Simulation summary

crystal & symmetry & case & method & remark & result & experiment \\
\hline
tetragonal barium titanate & P4mm & neutral Ti_i, biaxial ε∥ = -1% on (001), 40 atoms/cell & PBEsol & doubtful & total spin magnetic moment of the cell 2.057 μB & - \\
tetragonal ZnCd2S2Se & I-4m2 & (100) surface, film thickness 8.1 Å & PBEsol & - & γ_surf 0.40 J m-2 & - \\
cubic Hf4C3N & Pm-3m & Se_C, sublattice concentration 1/12 & WC & doubtful: the k-mesh, or the interpolation on it, may be too coarse & density of electronic states g(E) within roughly 0.4 eV on either side of the Fermi level 0.198 states/eV per atom & - \\
trigonal Si6CGe5 & P3m1 & neutral V_Ge (site 1 of 5), calculated in a cell of 36 atoms & revTPSS & - & density of electronic states g(E) within roughly 0.4 eV on either side of the Fermi level 0.214 states/eV per atom & - \\
orthorhombic FeNi3 & Pmmn & - & PBE & - & density of electronic states g(E) within roughly 0.2 eV on either side of the Fermi level 0.845 states/eV per atom; DOS spin polarization near EF -62.11 %; largest on-site spin moment 2.810 μB & FeNi3 (Cu3Au type, Pm-3m): ordered moment = 2.99 μB (for Fe, ordered state) \\
h-gallium telluride & - & - & PET-OMAD-S (machine-learned potential) & doubtful: it includes the strain energy of another functional's geometry & E_form -0.31 eV atom⁻¹ & GaTe (C2/m): formation enthalpy = -78 kJ/mol (298 K, calorimetry) \\
orthorhombic Ga2Tl2Te3Se & Fmm2 & - & SevenNet-l3i5 (machine-learned potential) & - & E_form -0.43 eV atom⁻¹ & - \\
orthorhombic WMo3Si8 & Immm & (010) surface, film thickness 3.9 Å & PBE & - & γ_surf 2.29 J m-2 & - \\
RuO2 & P42/mnm & Ir substituting for Ru, 1 in 8 & r²SCAN & doubtful: it includes the strain energy of another functional's geometry & substitution energy 0.65 eV & - \\
cubic Ni3CoSi8 & Pm-3m & neutral V_Ni, 24-site supercell, all Δμ = 0 relative to the elemental phases & SCAN & doubtful: it includes the strain energy of another functional's geometry & defect formation energy 2.99 eV & - \\
monoclinic GeSiP2 & Cm & 2D slab, number of layers: 2 & PBE0@PBE & - & CBM depth below vacuum 3.41 eV & - \\
LuRuS2 & R-3m & (11-20) surface, 7.7 Å film & PBE & - & density of electronic states g(E) within roughly 0.2 eV on either side of the Fermi level 0.690 states/eV per atom & - \\
rhombohedral Al2PAs & R3m & (11-20) surface, film thickness 13.9 Å & PBEsol & - & CBM depth below vacuum 4.62 eV & - \\
BiSbSe2Te & - & 2D slab & LDA & doubtful & ionization energy 5.30 eV & - \\
trigonal lanthanum oxyselenide & P-3m1 & (11-20) surface, film thickness 4.0 Å & PBE+D3(BJ) & - & theoretical band gap Eg 2.49 eV & - \\
tetragonal tantalum phosphide & I41md & Nb_Ta, sublattice concentration 1/18 & HSE06 & - & theoretical HOMO-LUMO gap 0.000 eV & - \\
silver & - & (001) surface, film thickness 6.1 Å & vdW-DF & - & electron work function 4.11 eV & work function = 4.64 eV (fcc, single crystal, (001) face) \\
8H-zinc sulfide & P63mc & - & revPBE+D3(BJ) & - & theoretical widest gap in the density of states around EF 2.348 eV; theoretical HOMO-LUMO gap 2.348 eV & band gap = 3.83 eV (8H) \\
trigonal Zr3CN2 & P-3m1 & neutral V_Zr (next to 6 N), 24-site supercell, all Δμ = 0 relative to the elemental phases & PET-OMat-S (machine-learned potential) & - & defect formation energy 3.65 eV & - \\
trigonal TiNb2C3 & P-3m1 & - & PBE & - & density of electronic states g(E) within roughly 0.4 eV on either side of the Fermi level 0.339 states/eV per atom & - \\
SbPO4 & P21/m & (010) surface, 18.2 Å film & MACE-MPA-0 (machine-learned potential) & doubtful & γ_surf 0.13 J m-2 & - \\
orthorhombic Ni3Fe2Mn & Pmmm & (110) surface, film thickness 6.1 Å & PBEsol & - & theoretical band gap Eg 0.00 eV & - \\
rhombohedral ZnPbSe2 & R3m & 2D slab, number of layers: 2 & HSE03 & doubtful & CBM depth below vacuum 4.63 eV & - \\
Heusler MnCo2Si & Fm-3m & (110) surface, 3.9 Å film & PBEsol & - & avg. NN distance rNN 2.342 angstrom; slab thickness between the outermost nuclei 2.302 angstrom; shortest interatomic distance 2.327 angstrom & - \\